{"compound": "Al₂GaLi₃O₆(100)", "space_group": "C2/m", "system": "13.0 Å film", "method": "DFT-LDA", "electron affinity (EA) [eV]": 2.90}
{"compound": "GaIn₅Se₆", "space_group": "Cm", "system": "2D sheet, 1 layer", "method": "PBE+D3(BJ)", "remark": "doubtful", "electron affinity (EA) [eV]": 4.32}
{"compound": "GeSi₃(010)", "space_group": "Imm2", "system": "6.4 Å film, hydrogen-capped", "method": "rev-vdW-DF2", "electron affinity (EA) [eV]": 3.54}
{"compound": "YLaGeI₂", "space_group": "R3m", "system": "2D sheet, 1 layer", "method": "DFT (PBEsol)", "remark": "doubtful", "electron affinity (EA) [eV]": 4.77}